hydroxylated (101) surface of α-cristobalite SiO₂, 4.9 OH nm⁻², all single silanols, reaction O-Cu(acac)* + N2H4 → O-Cu(NHNH2)* + Hacac (co-reactant's ligand exchange; following O-H* + Cu(acac)2 → O-Cu(acac)* + Hacac; the grafted Cu is bonded to one O of the surface), 1.63 nm² simulation cell by rev-vdW-DF2//r2SCAN+rVV10 (remark: r2SCAN+rVV10 missed its lab check on barriers) => activation barrier (from the adsorbed state) 1.18 eV, transition-state energy (relative to the separated reactants) -0.05 eV, reverse barrier (from the adsorbed products) 0.00 eV, overall barrier (largest rise from any state to a later one, desorption included) 1.27 eV